First-principles data

We ran PBEsol on a Si substitutional on Ge (site 1 of 3) in PtNi3La2Ge4 [No. 21] (substitution level 1/12) and found that its mean density of states in a window of roughly ±0.4 eV centred on EF is 0.601 states/eV per atom.

We ran AM05 on a Ni substitutional on Si (site 2 of 2) in Pd2Si (palladium silicide) [No. 157] (substitution level 1/9) and found that its mean density of states in a window of roughly ±0.4 eV centred on EF is 0.393 states/eV per atom.

When a Zr substitutional on Y in Fe3RuY2 [No. 194] (substitution level 1/12) is calculated with r2SCAN, the mean density of states in a window of roughly ±0.4 eV centred on EF is 0.749 states/eV per atom, the spin polarization ratio near the Fermi energy is -39.02 %, the total spin moment per cell is 38.18 Bohr magnetons and the maximum spin magnetic moment on a single atom is 2.533 Bohr magnetons.

We ran rVV10 on a Sb substitutional on Se (site 3 of 4) in Hf5S4Se4Te2 [No. 8] (substitution level 1/8) and found that its mean density of states in a window of roughly ±0.4 eV centred on EF is 0.185 states/eV per atom.

We ran PBEsol on a neutral Ti-on-Nb antisite in TiNb4C4 [I4/m] (36-atom cell) and found that its mean density of states in a window of roughly ±0.4 eV centred on EF is 0.418 states/eV per atom.

We ran PBEsol on a Sn substitutional on Al in AlNb4C2 [No. 63] (substitution level 1/4) (remark: doubtful: it relaxed to a cell whose proportions differ from the given one's by over 8%) and found that its mean density of states in a window of roughly ±0.4 eV centred on EF is 0.446 states/eV per atom.

When Ta substituting for Ti (site 5 of 5) in Ti7VSi8 [Pmmm] (1 in 14) is calculated with SCAN+rVV10, the mean density of states in a window of roughly ±0.4 eV centred on EF is 0.585 states/eV per atom.

We ran optB88-vdW on a neutral vacancy on the N sublattice (next to 2 N, 3 Ti and 3 Zr) in TiZr2HfN4 [No. 156] (32-atom supercell) and found that its mean density of states in a window of roughly ±0.4 eV centred on EF is 0.358 states/eV per atom.

When Ga6NbTi [No. 123] is calculated with r²SCAN+SOC, the mean density of states in a window of roughly ±0.4 eV centred on EF is 0.240 states/eV per atom.

When a Ga substitutional on Co in CoCa2C2N2 [No. 72] (substitution level 1/4) is calculated with optB86b-vdW, the mean density of states in a window of roughly ±0.4 eV centred on EF is 0.237 states/eV per atom.

We ran GAM on Lu substituting for Ba in Ba2CdReO6 [Fm-3m] (1 in 8) and found that its mean density of states in a window of roughly ±0.4 eV centred on EF is 0.361 states/eV per atom, its spin polarization ratio near the Fermi energy is 84.97 %, its total spin moment per cell is 5 Bohr magnetons and its maximum spin magnetic moment on a single atom is 0.928 Bohr magnetons.

We ran r²SCAN+rVV10 on the neutral C interstitial in Ni3Cu2Ge2 [No. 166] (28-atom supercell) and found that its mean density of states in a window of roughly ±0.4 eV centred on EF is 0.410 states/eV per atom.

We ran LDA on Br substituting for Te in NpTe [Fm-3m] (1 in 16) and found that its mean density of states in a window of roughly ±0.4 eV centred on EF is 3.587 states/eV per atom, its spin polarization ratio near the Fermi energy is 85.64 %, its total spin moment per cell is 70.72 Bohr magnetons and its maximum spin magnetic moment on a single atom is 3.854 Bohr magnetons.

We ran MS-PBEl on In substituting for Sn (6-fold site) in Au6AgSn8 [R-3] (1 in 16) and found that its mean density of states in a window of roughly ±0.4 eV centred on EF is 0.391 states/eV per atom.

When a neutral Cu-on-Mo antisite (8-fold site) in CuMo4Nb5 [No. 123] (40-atom supercell) is calculated with r2SCAN, the mean density of states in a window of roughly ±0.4 eV centred on EF is 0.776 states/eV per atom.

We ran HSE06 on Ir4Zr3HfSb4 [No. 111] and found that its mean density of states in a window of roughly ±0.4 eV centred on EF is 0.120 states/eV per atom and its enthalpy of mixing ΔH_mix from the P-42m end members HfIrSb and ZrIrSb is -14.46 meV atom⁻¹.